Computed values

- HfZrC2 (#166): rVV10 DOS near EF (about ±0.2 eV) 0.146 states/eV per atom